Calculated properties

- glassy Ga$_{2}$O$_{3}$, O atom (bonded to 3 Ga; 2.81 Å from the defect) at interstitial H (charge -1; as H on metal; nearest metals Ga at 1.5 Å, Ga at 2.9 Å, Ga at 2.9 Å, Ga at 3.0 Å and Ga at 3.0 Å): DFT-r2SCAN (remark: not checked against measurements; a learned potential made the glass; usually not the lowest form at this charge; includes a lasting rearrangement of the glass; without the cell's charged background, about 0.2 eV higher per unit of positive charge; with the core hole its sign may differ) initial-state O 1s binding-energy shift (relative to its element's mean in the defect-free film) 0.47 eV, initial-state O 1s binding-energy shift (relative to the same atom without the defect) 0.04 eV
- isolated He⁰–Cd⁰ atom pair, head-on approach along the lowest potential curve found, at the stated c.m. energy: scalar-relativistic Hartree-Fock (remark: not checked against measurements) distance of closest approach (at 1 eV) 2.010 Å, distance of closest approach (at 3 eV) 1.580 Å, distance of closest approach (at 10 eV) 1.212 Å, distance of closest approach (at 30 eV) 0.933 Å, distance of closest approach (at 100 eV) 0.650 Å, distance of closest approach (at 300 eV) 0.4486 Å
- tetragonal P42/nmc Hf$_{0.5}$Zr$_{0.5}$O$_{2}$ with Ce substituting 25% of the cations, fully relaxed Hf$_{12}$Zr$_{12}$Ce$_{8}$O$_{64}$ supercell, one special quasi-random structure: DFT-r2SCAN (remark: not checked against measurements; the tetragonal cell is distorted, and is tetragonal only on average) mean optical permittivity 5.43
- Ge (germanium), oxygen on a lattice site, Δμ$_{i}$ = 0 for all elements, relative to the elemental phases: r2SCAN with HSE06 band edges (remark: an unsure finite-size correction; not checked against measurements) formation energy with Fermi level in mid gap 0.28 eV, most stable charge with Fermi level in mid gap -1 e
- aqueous [Ta(C$_{3}$H$_{4}$O$_{3}$)(OH)$_{3}$(H$_{2}$O)] complex, distorted octahedral, singlet, ligand bound by 1 alcohol O and 1 carboxyl O; ligand, in any protonation state: L-lactate: ωB97M-V/SMD//B3LYP-D4 with no outer waters intrinsic atomic orbital charge on Ta 1.99 e, intrinsic atomic orbital charge on the L-lactate ligand -1.05 e, mean intrinsic atomic orbital charge per hydroxide ligand -0.37 e, intrinsic atomic orbital charge on the water ligand 0.18 e, intrinsic atomic orbital charge on the most positive H 0.442 e
- tetragonal (P42/nmc) ZrO2 with N on 3.12% of the anion sites and compensating vacancies on 1.56% of the O sites, clamped to the polar phase's (001) plane at 0% biaxial strain, in its own lowest orientation, Zr32O61N2 cell: DFT-PBEsol (remark: not checked against measurements) shortest edge of the pseudocubic cell 5.054 Å, middle edge of the pseudocubic cell 5.066 Å, longest edge of the pseudocubic cell 5.252 Å
- reaction of [Mn(H$_{2}$O)$_{6}$]²⁺ with C$_{2}$H$_{2}$N$_{3}$⁻ in water to give [Mn(C$_{2}$H$_{2}$N$_{3}$)(H$_{2}$O)$_{5}$]⁺ and H$_{2}$O, ligand, in any protonation state: 1,2,4-triazole: PBE0-D3(BJ)/SMD//B3LYP-D4 with 12 explicit outer waters (remark: the same calculation in ωB97M-V/SMD missed its lab check; the method's mean absolute error on like measurements is 2.2 log units) log10 of the binding constant at 25 °C 4.0
- wurtzite AlN alloyed with Zn and Ti at 8.33% and 8.33% of the cation sites, respectively, fully relaxed Al$_{40}$Zn$_{4}$Ti$_{4}$N$_{48}$ supercell, one special quasi-random structure: DFT-r2SCAN (remark: the same calculation in r2SCAN+rVV10 missed its lab check) electromechanical coupling kt² 7.7 %
- Ge-for-Sn substitution in suspended single-layer SnS with puckered (phosphorene-like) structure: DFT-HSE06 (remark: such sites, shapes and spins missed their lab check) net spin moment (charge 0) 0.0 μB, distance from the Ge atom to its nearest neighbour, S (charge 0) 2.38 Å, Bader charge of the Ge atom (charge 0) 0.91 e
- clean (0001) face of Al$_{2}$O$_{3}$ in the alpha phase, C atom (in CH3Cl2Si; bonded to 3 H and Si) of reacted SiMeCl3 (split into CH3Cl2Si (on Al and O) and Cl (on Al)), surface concentration Γ = 0.73 nm⁻²: HSE06 ΔSCF on r2SCAN+rVV10 geometries (remark: not checked against measurements; other products may be lower) core-level C 1s binding-energy shift (relative to C bonded to 3 H and Si in gaseous SiMeCl3) -1.90 eV
- ferroelectric LiTaO3 [R3c], interstitial Ar: DD-RSH-CAM (remark: the carriers may be the host's own; a lower state may be missing; the guest may have taken a host atom's site; this method missed its lab check) highest stable charge 4 e, lowest stable charge 0.00 e
- Ga-doped rocksalt Al$_{0.75}$Sc$_{0.25}$N with 50% of the cation sites substituted, fully relaxed Ga$_{24}$Sc$_{12}$Al$_{12}$N$_{48}$ supercell, one special quasi-random structure: r2SCAN+rVV10 volume per cation site 19.20 Å³
- SiO$_{2}$ with an amorphous structure, reaction Si-O + H2O → Si-OH + H-O of one molecule with one Si-O bond, one scissile bond of 1.61 Å selected for a low-lying transition state, with 4 O around the target Si and 2 Si around the leaving O, whose other bond is at 132° to it: PBE0-D3(BJ) on r2SCAN+rVV10 geometries (remark: the same calculation in r2SCAN+rVV10 missed its lab check on reaction energies; a learned potential made the glass) reaction energy (from the free gas and the empty glass, negative if favourable) -0.36 eV
- an isolated pair of neutral Ca and La atoms, lowest electronic state found, spin-unrestricted: scalar-relativistic r2SCAN net number of unpaired spins (0.25 Å apart) 1, net number of unpaired spins (0.3 Å apart) 1, net number of unpaired spins (0.35 Å apart) 3, net number of unpaired spins (0.5 Å apart) 3, net number of unpaired spins (0.6 Å apart) 3, net number of unpaired spins (0.7 Å apart) 1
- reaction AlH(CH3)2* → Al(CH3)2* + H* on Al-terminated θ-CuAl2(001) precovered with 6.8 CH3 per nm², surface cell area 1.46 nm²: rev-vdW-DF2 (remark: this method missed its lab check on clean surfaces' barriers; the barrier may be too high, as the path starts above the reactants' lowest state; the surface itself rearranges; the layer rearranges into a higher form than its reference, and a lower one may exist) energy of the transition state relative to the gas-phase reactant -0.24 eV, energy of the transition state less that on the clean surface, both relative to the gas 0.84 eV
- CH$_{3}$CH(C)NC(CH$_{3}$)N* fragmentation step giving CH$_{3}$C(N)N* + CH$_{3}$CHC* on an Co(0001) slab: harmonic transition-state theory on optB88-vdW//rev-vdW-DF2 (remark: the same calculation in rev-vdW-DF2 missed its lab check on barriers) log10 of the forward rate constant in s⁻¹ (200 °C) 5.3, log10 of the forward rate constant in s⁻¹ (300 °C) 6.7, log10 of the forward rate constant in s⁻¹ (400 °C) 7.7, log10 of the backward rate constant in s⁻¹ (300 °C, per site at unit coverages) 4.6
- gas-phase abstraction reaction of MoO$_{2}$F$_{2}$ with CH$_{3}$ to give MoO$_{2}$F and CH$_{3}$F: ωB97M-V//ωB97X-D3(BJ) (remark: this method missed its lab check on activation energies) activation enthalpy at 298 K (from separated reactants, doublet path) 105.7 kJ/mol
- tetragonal (P42/nmc) ZrO$_{2}$:Dy with Dy at a cation-site fraction of 6.25% and compensating V_O at an O-site fraction of 1.56%, fully relaxed Zr$_{30}$Dy$_{2}$O$_{63}$ supercell, one special quasi-random structure: DFT (LDA) (remark: not checked against measurements; 4f levels left out) calculated band gap (counting any defect levels) 3.9 eV
- polar orthorhombic (Pca21) Hf0.5Zr0.5O2 with Ce on 6.25% of the cation sites, (111) film at -2% biaxial strain, one quasi-random Hf15Zr15Ce2O64 cell, uniform polarization reversal with the polar and spacer layers swapping roles: r2SCAN+rVV10 mean travel of the anions relative to the cations 0.572 Å, effective charge of an anion over its travel -1.96 e
- Hf$_{0.5}$Zr$_{0.5}$O$_{2}$ in the orthorhombic Pbcn structure with 12.5% Y and 12.5% Ta substitution on the cation sublattice, fully relaxed Hf$_{12}$Zr$_{12}$Y$_{4}$Ta$_{4}$O$_{64}$ supercell, one special quasi-random structure: DFT-r2SCAN (remark: not checked against measurements) energy relative to the polar Pca21 phase 20.9 meV per formula unit
- Rb + Rb system (two neutral atoms in free space), head-on approach along the lowest potential curve found, at the stated c.m. energy: scalar-relativistic MP2 (remark: not checked against measurements) distance of closest approach (at 1000 eV) 0.630 Å, distance of closest approach (at 3000 eV) 0.4473 Å
- F on O's site in amorphous In-Zn oxide (In:Zn = 2:1), at an O site originally bonded to Zn at 2.09 Å, In at 2.15 Å, In at 2.17 Å, In at 2.21 Å, Fermi level at the conduction band minimum, against ½F2 and ½O2: DFT-r2SCAN (remark: a learned potential made the glass; not checked against measurements; one site in one model) formation energy (charge +1) -1.55 eV
- gaseous Et2S, name: diethyl sulfide: ωB97M-V without VV10//ωB97X-D3(BJ) dipole moment 1.64 D
- clean TiN(100), reaction [C5H4N]* + MoCl5 → Cl* + [C5H4N]MoCl4* at a full inhibitor layer of pyridine (bound by pyridine → C5H4N* + ½ H2; 4.5 per nm²), less one molecule per cell,, 1.78 nm² slab cell, gas phase at 10 Pa: transition-state theory on r2SCAN+rVV10 (remark: not checked against measurements; with estimated vibrations) log10 of the forward rate per site in s⁻¹, ignoring the reverse reaction (400 °C) 4.0
- clean RuAl(110), Cl atom (bonded to Al and 2 Ru of the surface; one of 2 alike) of reacted SiMe2Cl2 (split into C2H6Si (on Ru) and 2 × Cl (on Al and Ru)), surface concentration Γ = 1.00 nm⁻²: RPBE ΔSCF on r2SCAN+rVV10 geometries (remark: not checked against measurements; other products may be lower) core-level Cl 2p3/2 binding-energy shift (relative to Cl bonded to Si in gaseous SiMe2Cl2, after adding the adsorbate-free surface's work function) -2.27 eV
- gaseous BF2(NH2), name: aminodifluoroborane: r2SCAN-D4//ωB97X-D3(BJ) (remark: this method's mean absolute error is over its lab check's limit) vertical ionization energy 11.26 eV
- RhSi [P213], free-standing 0.59 nm diameter [110] nanowire, 14 atoms per repeat, as Rh7Si7: RPBE on rescaled r2SCAN geometries (remark: this method missed its lab check on elements' work functions) work function 4.40 eV
- reaction Ti(CH2)* → Ti* + CH2* on Al-terminated γ-TiAl(110): harmonic transition-state theory on optB88-vdW//rev-vdW-DF2 (remark: the same calculation in rev-vdW-DF2 missed its lab check on barriers; the saddle has no imaginary mode on a rigid slab; the barrier may be too low, as DFT didn't follow the whole path) log10 of the forward rate constant in s⁻¹ (200 °C) 3.4, log10 of the forward rate constant in s⁻¹ (300 °C) 5.1, log10 of the forward rate constant in s⁻¹ (400 °C) 6.3, log10 of the backward rate constant in s⁻¹ (300 °C, per site at unit coverages) 7.8
- the reaction H2* + Br* → HBr* + H* on Al-terminated Al3Ti(110): optB88-vdW//rev-vdW-DF2 (remark: the same calculation in rev-vdW-DF2 missed its lab check; DFT didn't follow the whole path) activation barrier from the separately adsorbed reactants 1.41 eV
- monoclinic HfO2 [P21/c], As on O's site, threefold O site, charge -1, As relaxed off the site, no free-carrier scattering, 1e20 defects/cm³, axes a < b < c: r2SCAN + T-matrix and Boltzmann transport (remark: this method missed its lab check on dopants that give free carriers; the defect's scattering is probably a little low; the host's anharmonic force constants fit less well than usual) lattice thermal conductivity at 300 K (along a) 9.56 W/(m K), lattice thermal conductivity at 300 K (along b) 10.3 W/(m K), lattice thermal conductivity at 300 K (perpendicular to a and b) 8.33 W/(m K)
- gas-phase dissociation NEt⁺ (rearranged) → C2H5⁺ + N, parent molecule: ethylnitrene: ωB97M-V//ωB97X-D3(BJ) (remark: not checked against measurements) dissociation energy at 0 K 4.31 eV
- Ga silicate Ga-O scission by HF$_{2}$⁻ (Ga(OH)$_{2}$(H$_{2}$O)-OSi(OH)$_{3}$ cluster, aqueous phase), 3 additional explicit water molecules, 1 M etchant, pathway in which the metal first binds the incoming group: r2SCAN-D4/SMD//B3LYP-D4 (remark: this method missed its lab check; includes the metal's uptake of water; the metal may hold too few waters; forms with a further bridge, which can be much lower, were left out) Gibbs energy of the third intermediate relative to the separated reactants (with the bond whole and a new group other than water on the metal, 25 °C) -43.8 kJ/mol, Gibbs energy of the fourth transition state relative to the separated reactants (Ga-O breaks, 25 °C) -34.8 kJ/mol, Gibbs energy of the product complex relative to the separated reactants (25 °C) -42.2 kJ/mol